{"formula": "orthorhombic CsRbLi₄AsP", "sg": "No. 25", "xc": "DFT-PBEsol", "atomic volume [Å³ per atom]": 24.7}
{"formula": "monoclinic zirconium trisulfide (ZrS₃)", "sg": "No. 11", "case": "+2.25% strain applied along the [100] axis", "xc": "r2SCAN+D3(BJ)", "longest Zr–X distance (X = first-shell neighbor) [Å]": 2.765, "mean transverse strain ε_trans [%]": -0.333}
{"formula": "cubic VPt₂Al", "sg": "No. 225", "xc": "DFT-PBEsol", "remark": "without LO-TO splitting", "top zone-centre optical mode [1/cm]": 271}
{"formula": "orthorhombic bromosilane (SiH₃Br)", "sg": "No. 36", "case": "at 4 gigapascals", "xc": "PBE0", "computed band gap [eV]": 6.15}
{"formula": "trigonal KGeAs", "sg": "No. 156", "xc": "SCAN+rVV10", "atomic volume [Å³ per atom]": 26.7}
{"formula": "quartz (silica)", "sg": "No. 154", "case": "+1% strain applied along the [0001] axis", "xc": "DFT-r2SCAN", "mean transverse strain ε_trans [%]": -0.111}
{"formula": "CsKAgSb", "sg": "P21/m", "case": "-3.6% biaxial strain in the (001) plane", "xc": "DFT-HSE06", "longest Cs–X distance (X = first-shell neighbor) [Å]": 4.175, "out-of-plane strain normal to (001) [%]": 4.999}
{"formula": "monoclinic SnPb₆S₃Te₄", "sg": "No. 8", "xc": "SCAN+rVV10", "computed Eg (direct) [eV]": 0.496}